Calculations on an ordered monolayer of the phosphonic acid C12H27O3P (R-PO(OH)2 → RPO3* + H2, R = dodecyl) on pristine Rh(111) (coverage 3.22 molecules nm⁻², 1 per surface cell) with r²SCAN+rVV10 on rev-vdW-DF2 geometries (remark: this kind of calculation missed its lab check; such changes were mostly too negative) yield a change in work function after coating (Δφ) of -0.67 eV.
Calculations on [AsO(C2O4)(OH)]2− in water (distorted seesaw, singlet, ligand bound by 2 carboxyl O; ligand, in any protonation state: oxalate) with ωB97M-V/SMD//B3LYP-D4 with no outer waters yield a minimum WBI of the As–O bonds to the ligand's carboxyl donor atoms of 0.09, a largest arsenic–carboxyl oxygen Wiberg bond order of 0.43, an As–O(oxo) WBI of 1.22 and an As–OH Wiberg bond index of 0.71.
Calculations on interstitial hydrogen complexed with a native oxygen interstitial in monoclinic HfO2 (N↑ − N↓ equivalent to 1 μB at q = +2 and 0 μB at q = +1, higher-lying local minimum at q = +2) with DD-r²SCAN (remark: the pair isn't bound at some charges; one charge is only metastable; the host also self-traps holes; such values missed their lab check) yield a vertical photoionization energy for hole emission from charge state +2 of 1.85 eV.
Calculations on a substitutional ruthenium dopant in Ge (at the measured lattice, charge -1, spin 1/2, about C3v symmetry, nucleus: Ge with 4 Ge at 2.44 to 2.45 Å, 7.94 Å from the atom with the most spin, mean of 3 alike) with r²SCAN on HSE06 geometries (remark: sensitive to the k-mesh) yield a Voronoi spin population of the atom of 0.012 electrons.
With a mean-field microkinetic model on rev-vdW-DF2 (worse than guessing on published processes), we obtain for three-step thermal ALD of iridium on the Ir(111) surface with an Ir(hfacac)(CO)2–CH3CH2I–H2 pulse sequence (doses: 10 Pa for 2 s then 100 Pa for 10 s then 100 Pa for 10 s, with 5 s purges, hfac: hexafluoroacetylacetonate) (remark: this model missed its lab check; the model has no sink for the precursor's carbon, so any that stays limits growth; no growth of Ir, with solid C favoured; that may be false, as this functional puts deposition too far uphill) a net growth per cycle of iridium at a deposition temperature of 100 °C of 0.00 atoms/nm².
Calculations on monoclinic (P21/c) HfO2 with Ti on 12.5% of the cation sites (clamped to the polar phase's (001) plane at +2% biaxial strain, in its own lowest orientation, one quasi-random Hf28Ti4O64 cell) with HSE06 on r²SCAN+rVV10 geometries (remark: not checked against measurements) yield a calculated VBM–CBM gap (counting any defect levels) of 4.58 eV.
Calculations on H_i defect in amorphous In-Zn oxide, cation ratio In:Zn = 1:3 (simulation cell of 153 atoms, sample ID 7) with r²SCAN + transition-state theory (remark: a learned potential made the glass; not checked against measurements) yield a D_H/D_D at 100 °C of 1.2 and a D_H/D_D at 200 °C of 1.2.
With DFT-r2SCAN, we obtain for wurtzite BeO with Zn on 33.3% of the cation sites (stress-free, one quasi-random Be32Zn16O48 cell, lowest unconstrained path found for polarization reversal in 48 formula units) (remark: not checked against measurements) a ΔE_sw (switching barrier) of 38.1 meV per formula unit.
Calculations on sulfur on the oxygen site complexed with sulfur on the oxygen site in alpha-quartz SiO2 [P3_221, No. 154] (minimum-energy configuration at every charge state) with DFT-HSE06 (remark: depends on the cell's size; not checked against measurements) yield a shift per unit pressure of the (+2/+1) defect level measured from the valence band edge, E_T − E_V of 90 meV/GPa and a d[E_C − ε(+2/+1)]/dP of 15 meV/GPa.
With r²SCAN+rVV10, we obtain for polar orthorhombic (Pca21) ZrO2 with Se on 3.12% of the anion sites (stress-free, Zr32O62Se2 cell, uniform polarization reversal with the polar and spacer layers swapping roles) (remark: this method missed its lab check; real films switch at far lower fields) an intrinsic coercive field from max. dE/dP along the path, forward switching of 13.4 MV/cm and an intrinsic coercive field for backward switching, from the steepest slope of the energy path of 10.1 MV/cm.
With DFT-HSE06, we obtain for lithium on the gallium site complexed with silicon on the gallium site in GaN (charge +1, spin 1, about C1 symmetry, nucleus: N with 3 Ga at 1.94 to 1.95 Å and 1 Li at 2.31 Å, with the most spin, mean of 2 alike) an a_iso(¹⁴N) of 13.2 MHz, a nitrogen-14 anisotropic hyperfine parameter (A∥ − a)/2 of 17.7 MHz, a ¹⁴N nuclear quadrupole coupling constant of 4.31 MHz, a η_EFG of 0.02, a Voronoi spin population of the atom of 0.762 electrons and a s-orbital spin population in the atom's PAW sphere of 0.019 electrons.
Calculations on In impurity at the (10-13) symmetric tilt boundary with [1-210] tilt axis in hexagonal close-packed Ru (Γ = 1/0.67 atoms/nm²) with DFT-r2SCAN (remark: only its sign was checked against measurements; the host has moments that may be an artifact) yield a change in Griffith work of interfacial separation per solute atom (Rice-Wang, negative if embrittling), solute kept at the site where cleavage finds it of -1.87 eV and a change in ideal work of separation per area, solute remaining where cleavage leaves it of -0.45 J/m².
Calculations on the first transition state in the aqueous cleavage of the B-O bond of B(OH)F-OSi(OH)3 (a cluster model of borosilicate glass) by water (helped by NH3) (3 further explicit waters, etchant at 1 mol/L, associative path; at this point: B-O forms) with ωB97M-V/SMD//B3LYP-D4 yield a bond order (Wiberg) of the B–O linkage to the departing fragment of 0.94, an IAO atomic charge at the B centre of 0.98 e, a leaving-oxygen IAO charge of -0.90 e and a Wiberg index of the developing B···O bond of 0.27.
With DD-PBE0 on HSE06 geometries, we obtain for Cr on Ti's site in tetragonal SrTiO3 [I4/mcm] (charge -1, spin 3/2, about C1 symmetry, nucleus: Cr with 6 O at 1.97 to 1.99 Å, part of the defect and with the most spin) (remark: some of the distortion may be the host's own; its structure isn't quite that of the measured centre) a Voronoi spin population of the atom of 2.719 electrons.
With HISS, we obtain for substitutional In on an Hf site near the amorphous HfO2/amorphous InGa3Zn2O8 interface (d = 2.2 Å from interface 2 into a-HfO2, local coordination 6 × O) (remark: one site in one model; shallow levels aren't counted) a stable charge state at the a-InGa3Zn2O8 VBM of 1 e and a defect charge state with the Fermi level at the conduction band edge of amorphous InGa3Zn2O8 of -1 e.
Calculations on boron on the silicon site complexed with chlorine on the carbon site in 4H-SiC (4H polytype, charge -1, spin 1/2, on the hexagonal site of C and the quasi-cubic site of Si, about C1 symmetry, nucleus: Si with 4 C at 1.88 to 1.90 Å, 2.67 Å from the atom with the most spin) with PBEsol on HSE06 geometries yield a Voronoi spin population of the atom of 0.054 electrons.
Calculations on phosphorus on the oxygen site in rutile SnO2 (orientationally averaged, +3 charge state, P displaced on relaxation into an interstitial–vacancy-like pair, without phonon–carrier scattering) with PBEsol (partly with r²SCAN force constants) + T-matrix and Boltzmann transport (remark: the same calculation in r2SCAN missed its lab check on dopants that give free carriers; the defect's scattering is probably a little low) yield a lattice contribution to the thermal conductivity at 300 K with 1 × 10¹⁷ defects per cm³ of 38.3 W/(m·K), a κ_L at 300 K with 1 × 10¹⁸ defects/cm³ of 37.5 W/(m·K), a κ_lat(300 K) at a defect concentration of 1×10¹⁹ cm⁻³ of 32.2 W/(m·K), a κ_ph (T = 300 K, N_def = 1 × 10²⁰ cm⁻³) of 16.9 W/(m·K) and a k_L (300 K, defect conc. 1e21 cm⁻³) of 5.66 W/(m·K).
With DFT-HSE06, we obtain for vanadium on the silicon site in sinoite (Si2N2O) (charge -2, spin 3/2, about C1 symmetry, nucleus: V with 1 O at 1.92 Å and 3 N at 2.04 to 2.05 Å, part of the defect and with the most spin) (remark: transition-metal guests' couplings missed their lab check; the orbital term is left out, and may be large) a smallest-magnitude principal value of the ⁵¹V hyperfine tensor of -77.6 MHz, an A(⁵¹V) principal value (second largest in magnitude) of -102 MHz, a largest-magnitude principal value of the ⁵¹V hyperfine tensor of -108 MHz and an isotropic hyperfine coupling of vanadium-51 due to core polarisation of -213 MHz.
With PW6B95-D3(BJ)//ωB97X-D3(BJ), we obtain for the gas-phase ligand-exchange reaction In(CH3)3 + SiCl(CH3)3 → In(CH3)2Cl + Si(CH3)4 (remark: not checked against measurements) an enthalpy of reaction at 298 K of -51.7 kJ/mol.
With r²SCAN+rVV10 in VASP, we obtain for BCl3 on an amorphous Ta2O5 film surface with [OH] = 4.7 nm⁻² (intact molecule, surface coverage 0.79 nm^-2) (remark: not checked against measurements; one small patch, and a learned potential made the glass; the surface is metastable, as it has a lower form) an adsorption energy (negative if bound) of -1.64 eV.
Calculations on germanium on the zirconium site complexed with titanium on the zirconium site in monoclinic ZrO2 [P2_1/c, No. 14] (charge +1, spin 1/2, about C1 symmetry, nucleus: Zr with 7 O at 2.02 to 2.32 Å, 2.23 Å from the atom with the most spin) with PBEsol on HSE06 geometries (remark: a lower, rearranged state exists) yield a ⁹¹Zr nuclear quadrupole coupling constant (NQCC) of -28.7 MHz and a Voronoi spin population of the atom of -0.005 electrons.
Calculations on aqueous [Ce(H3SiO4)2(H2O)6]²⁺ (dodecahedral, singlet, ligand bound by 2 O, protonated at O ×6; ligand, in any protonation state: silicate) with B3LYP-D4/C-PCM with no outer waters yield a bond length r(O-H) at the H bearing the most positive charge of 0.971 Å, a zero-point energy of 630.8 kJ/mol and a number of atoms directly bonded to the cerium atom of 8.
With DFT-PBEsol, we obtain for w-ZnS:Ca with Ca at 33.3% of cation sites (zero external stress, random alloy modelled by one Zn32Ca16S48 SQS) (remark: not checked against measurements) an a-axis lattice constant of 4.013 Å and a unit-cell parameter c of 6.250 Å.
Calculations on interstitial antimony in ZrSi2 [Cmcm, No. 63] with PBEsol on r²SCAN geometries (remark: not checked against measurements; it pushes an atom of Si off its site) yield a Sb defect formation energy (reference: elemental bulk Sb) of 4.04 eV.